crystal  symmetry  functional  remark  formation energy [eV/atom]
HfTiPd4  Cmmm  BEEF-vdW  -  -0.67
Zr2TiSe6  P-31m  vdW-DF-cx  doubtful: it includes the strain energy of another functional's geometry  -1.34
Bi8O8TeS3  C2/m  r²SCAN  -  -1.03
Sc3Pt2In  P4/mmm  PET-OMat-S (machine-learned potential)  -  -0.97
LiNaPb2Br6  R3  HSE06  -  -1.32
MnFe4PdNi4  P4mm  optB88-vdW  doubtful: it includes the strain energy of another functional's geometry  0.00
TaSn2S3TeSe2  Cm  r²SCAN+D3(BJ)  -  -0.59
As2PS6  P-31m  RPA@r²SCAN  -  -0.07
Nb4VMn5  P4/mmm  r²SCAN+rVV10  doubtful: it includes the strain energy of another functional's geometry  -0.04
LuBiO4  I4_1/a  r²SCAN+rVV10  doubtful: it includes the strain energy of another functional's geometry  -2.28
CaMgHg2Zn3S7  Cm  r²SCAN  -  -0.99
Zr2Ti4TaMoGe4  I4mm  TM  doubtful: it includes the strain energy of another functional's geometry  -0.63
Ca2LaZn3  P4/mmm  PET-MAD-S 1.6 (machine-learned potential)  -  -0.27
BaSrW2O8  I-4  mBEEF  -  -2.92
MoCu5  R32  PBEsol  -  0.30
SrMgTiPt2  I-4m2  PBEsol  -  -0.70
Sr4Ag6AlGaSn8  I-42m  OFR2  doubtful: it includes the strain energy of another functional's geometry  -0.39
Ta6FeIr  Pm-3  PET-OMat-S (machine-learned potential)  -  -0.26
SrIr2In2  I4/mmm  SevenNet-l3i5 (machine-learned potential)  -  -0.28
Ga3Al2N2P3  I-4m2  vdW-DF3-opt2  doubtful: it includes the strain energy of another functional's geometry  -0.50
Hf4IrRh3As4  P-43m  LDA  -  -0.96
Mg2Zn5O7  R-3m  PBEsol  -  -1.79
CaCoGa4  Cmcm  WC  doubtful: it includes the strain energy of another functional's geometry  -0.40
SrMg2Sb2O8  P-3  HSE06  -  -2.04